Calculated properties

adlayer of tmeda on Al-terminated NiAl(100), 1.49 nm² cell, tmeda: tetramethylethylenediamine / optB88-vdW//rev-vdW-DF2 (remark: not checked against measurements; lies above a mixture of thinner and denser layers in rev-vdW-DF2) / mean adsorption energy per adsorbate (negative if bound) (2.0 per nm²): -1.39 eV
AlF* on Rh(100), periodic surface cell of 1.16 square nanometres / r2SCAN+rVV10//rev-vdW-DF2 (remark: not checked against measurements) / mean adsorption energy per adsorbate (negative if bound) (0.9 per nm²): -4.21 eV / mean adsorption energy per adsorbate (negative if bound) (3.4 per nm²): -4.58 eV / mean adsorption energy per adsorbate (negative if bound) (6.9 per nm²): -4.59 eV / mean adsorption energy per adsorbate (negative if bound) (8.6 per nm²): -4.55 eV / mean adsorption energy per adsorbate (negative if bound) (10.3 per nm²): -4.54 eV / mean adsorption energy per adsorbate (negative if bound) (11.2 per nm²): -4.48 eV
an adlayer of NH3 on Al/Ru-terminated RuAl(110), 1.01 nm² cell / r2SCAN+rVV10//rev-vdW-DF2 (remark: not checked against measurements; the slab's lower magnetic state isn't used) / mean adsorption energy per adsorbate (negative if bound) (7.9 per nm²): -0.62 eV
an adlayer of chd on Ir(100), 1.86 nm² cell, chd: 1,3-cyclohexadiene / RPBE//rev-vdW-DF2 (remark: not checked against measurements) / mean adsorption energy per adsorbate (negative if bound) (0.5 per nm²): -1.40 eV / mean adsorption energy per adsorbate (negative if bound) (1.1 per nm²): -1.35 eV / mean adsorption energy per adsorbate (negative if bound) (1.6 per nm²): -1.29 eV / mean adsorption energy per adsorbate (negative if bound) (2.1 per nm²): -1.23 eV / mean adsorption energy per adsorbate (negative if bound) (2.7 per nm²): -1.05 eV
NO adsorbed on Si/Ti-terminated Ti<sub>5</sub>Si<sub>3</sub>(0001), periodic surface cell of 1.44 square nanometres / optB88-vdW//rev-vdW-DF2 (remark: not checked against measurements) / mean adsorption energy per adsorbate (negative if bound) (2.1 per nm²): -4.56 eV / mean adsorption energy per adsorbate (negative if bound) (2.8 per nm²): -4.09 eV / mean adsorption energy per adsorbate (negative if bound) (3.5 per nm²): -3.80 eV